Simulation summary

Task: estimate the revPBE+D3(BJ) result for BiSbTe3 (P2/m) (remark: doubtful: it includes the strain energy of another functional's geometry).
Answer: ΔE_mix vs. R-3m Bi2Te3 and R-3m Sb2Te3 2.553 meV atom⁻¹